Computed values

With r2SCAN meta-GGA, we obtain for a Zn atom (neighbours O at 1.87, 1.89 and 2.09 Å; nearest metal Ga at 2.97 Å; 2.06 Å from the defect) at an O vacancy (charge +1; the missing O was bonded to 1 In, 1 Ga and 2 Zn; nearest metals Ga at 1.7 Å, Zn at 2.1 Å, Zn at 2.2 Å, In at 2.4 Å and Zn at 3.5 Å) in amorphous In-Ga-Zn-O (In:Ga:Zn = 4:2:3) (remark: not checked against measurements; a learned potential made the glass; the isotropic part lacks core polarization; this form is never the stable one in HSE06) a ⁶⁷Zn isotropic hf coupling of 17.3 MHz, a smallest-magnitude principal component of the zinc-67 hyperfine interaction of 10.1 MHz, an intermediate-magnitude principal component of the zinc-67 hyperfine interaction of 16.3 MHz and a ⁶⁷Zn hyperfine principal value (largest in magnitude) of 25.6 MHz.
With HSE06 on r2SCAN geometries, we obtain for a Zn atom (neighbours O at 1.84, 1.87 and 2.16 Å; nearest metal Zn at 2.81 Å; 2.08 Å from the defect) at an O vacancy (charge +1; the missing O was bonded to 1 In and 3 Zn; nearest metals Zn at 1.5 Å, Zn at 2.1 Å, In at 2.5 Å, Zn at 3.5 Å and Ga at 3.6 Å) in amorphous In-Ga-Zn-O (In:Ga:Zn = 2:1:2) (remark: not checked against measurements; a learned potential made the glass; it may ionize in a larger cell; the isotropic part lacks core polarization; this form is never the stable one in HSE06) a ⁶⁷Zn isotropic hf coupling of 74.5 MHz, a smallest-magnitude principal component of the zinc-67 hyperfine interaction of 65.9 MHz, an intermediate-magnitude principal component of the zinc-67 hyperfine interaction of 70.9 MHz and a ⁶⁷Zn hyperfine principal value (largest in magnitude) of 86.8 MHz.
Calculations on a Zn atom (neighbours O at 1.92, 1.94 and 1.98 Å; H at 1.68 Å; nearest metal Zn at 2.80 Å; 1.68 Å from the defect) at an O vacancy holding two H (charge +1; as two H on metals; the missing O was bonded to 1 In and 3 Zn; nearest metals Zn at 1.9 Å, Zn at 2.1 Å, Zn at 2.2 Å, In at 2.4 Å and Zn at 3.0 Å) in a-InZnO (In:Zn = 1:3) with r2SCAN meta-GGA (remark: a learned potential made the glass; the structure isn't a minimum in HSE06; the isotropic part lacks core polarization; this form is never the stable one in HSE06) yield a ⁶⁷Zn isotropic hf coupling of -3.8 MHz, a smallest-magnitude principal component of the zinc-67 hyperfine interaction of -11.2 MHz, an intermediate-magnitude principal component of the zinc-67 hyperfine interaction of 12.3 MHz and a ⁶⁷Zn hyperfine principal value (largest in magnitude) of -12.6 MHz.
With HSE06 on r2SCAN geometries, we obtain for a Zn atom (neighbours O at 1.88, 1.93 and 2.00 Å; nearest metal Zn at 2.63 Å; 1.56 Å from the defect) at an O vacancy holding one H (charge 0; as H on metal; the missing O was bonded to 1 Ga and 3 Zn; nearest metals Zn at 1.6 Å, Zn at 1.7 Å, Zn at 1.8 Å, Zn at 3.5 Å and Zn at 3.5 Å) in amorphous In-Ga-Zn-O (In:Ga:Zn = 1:3:6) (remark: not checked against measurements; a learned potential made the glass; the isotropic part lacks core polarization; this form is never the stable one in HSE06) a ⁶⁷Zn isotropic hf coupling of 65.2 MHz, a smallest-magnitude principal component of the zinc-67 hyperfine interaction of 52.6 MHz, an intermediate-magnitude principal component of the zinc-67 hyperfine interaction of 60.6 MHz and a ⁶⁷Zn hyperfine principal value (largest in magnitude) of 82.3 MHz.